Compound & Space group & Method & Remark & Result \\
\hline
K$_{7}$SrGd$_{2}$B$_{15}$O$_{30}$ & R32 & DFT (r2SCAN) & - & computed least direct gap 4.85 eV \\
Dy$_{2}$MoO$_{6}$ & C2/c & hybrid DFT (HSE06) & 4f levels left out & computed least direct gap 3.35 eV \\
AlVO$_{3}$ & P1 & hybrid DFT (HSE06) & - & computed least direct gap 2.25 eV \\
AuAsF$_{6}$ & F$\bar{4}$3m & hybrid DFT (HSE06) & - & computed least direct gap 3.66 eV; computed band gap with spin-orbit coupling 2.52 eV; computed least direct gap with spin-orbit coupling 3.03 eV \\